Calculated properties

Compound, System, Functional, Remark, Result
bare Ru(0001), "HfCl4 adsorbed on a full inhibitor layer of (dimethylamino)trimethylsilane (bound by SiMe3(NMe2) → SiC5H14N* + ½ H2; 1.9 per nm²), less one molecule per cell,, 1.57 nm² cell, gas at 10 Pa", transition-state theory on optB88-vdW//r2SCAN+rVV10, not checked against measurements; with estimated vibrations, "log10 of the equilibrium fractional coverage by the intact molecule at 250 °C, ignoring reactions 0.0"
β-Si3N4(0001) functionalized with Si-H (6.0 nm⁻²) and NH (6.0 nm⁻²), "HfCl4 adsorbed, 1.50 nm² cell, gas at 10 Pa", transition-state theory on rev-vdW-DF2//r2SCAN+rVV10, not checked against measurements, "log10 of the equilibrium fractional coverage by the intact molecule at 250 °C, ignoring reactions -7.8"
"dried a-SiO2 with strained, exposed Si sites and 1.4 free OH/nm²", "GeCl4 adsorbed, 1.45 nm² cell, gas at 10 Pa", transition-state theory on HSE06-D3(BJ)//r2SCAN+rVV10, not checked against measurements; one patch of a glass that a learned potential made; the slab has a lower form, "log10 of the equilibrium fractional coverage by the intact molecule at 250 °C, ignoring reactions -6.0"
bare (110) face of molybdenum, "trimethylindium adsorbed on a full inhibitor layer of butanethiol (bound by BuSH → C4H9S* + ½ H2; 5.9 per nm²), less one molecule per cell,, 1.54 nm² cell, gas at 10 Pa", transition-state theory on optB88-vdW//r2SCAN+rVV10, not checked against measurements; with estimated vibrations, "log10 of the equilibrium fractional coverage by the intact molecule at 250 °C, ignoring reactions -7.5"
amorphous Al2O3 surface bearing 7.2 OH groups per nm², "bis(ethylcyclopentadienyl)ruthenium adsorbed on a full inhibitor layer of (dimethylamino)trimethylsilane (bound by SiMe3(NMe2) + H* → SiC3H9* + C2H7N; 2.7 per nm²), less one molecule per cell,, 1.11 nm² cell, gas at 10 Pa", transition-state theory on optB88-vdW//r2SCAN+rVV10, not checked against measurements; one patch of a glass that a learned potential made; the slab has a lower form; with estimated vibrations, "log10 of the equilibrium fractional coverage by the intact molecule at 250 °C, ignoring reactions -3.5"
bare (111) face of copper, "(cyclopentadienyl)tris(dimethylamido)hafnium adsorbed on a full inhibitor layer of 1,2,4-triazole (bound by triazole → C2H2N3* + ½ H2; 5.4 per nm²), 1.48 nm² cell, gas at 10 Pa", transition-state theory on optB88-vdW//r2SCAN+rVV10, not checked against measurements; with estimated vibrations, "log10 of the equilibrium fractional coverage by the intact molecule at 250 °C, ignoring reactions -0.2"
bare W(110), "MoO2Cl2 adsorbed, 1.13 nm² cell, gas at 10 Pa", transition-state theory on optB88-vdW//r2SCAN+rVV10, not checked against measurements; the adsorbed molecule has a nearly broken bond, "log10 of the equilibrium fractional coverage by the intact molecule at 250 °C, ignoring reactions 0.0"
amorphous HfO2 surface bearing 6.7 OH groups per nm², "methoxo(methyl)bis(methylcyclopentadienyl)hafnium adsorbed on a full inhibitor layer of trimethoxy(propyl)silane (bound by Si(nPr)(OMe)3 + H* → SiC5H13O2* + CH4O; 2.5 per nm²), 1.19 nm² cell, gas at 10 Pa", transition-state theory on r2SCAN+rVV10, not checked against measurements; one patch of a glass that a learned potential made; with estimated vibrations, "log10 of the equilibrium fractional coverage by the intact molecule at 250 °C, ignoring reactions -7.8"
hydroxylated m-ZrO2(-111) with 4.5 bridging OH/nm², "MoCl5 adsorbed on a full inhibitor layer of butanethiol (bound by BuSH + OH* → C4H9S* + H2O; 3.0 per nm²), less one molecule per cell,, 1.33 nm² cell, gas at 10 Pa", transition-state theory on HSE06-D3(BJ)//r2SCAN+rVV10, not checked against measurements; with estimated vibrations, "log10 of the equilibrium fractional coverage by the intact molecule at 400 °C, ignoring reactions 0.0"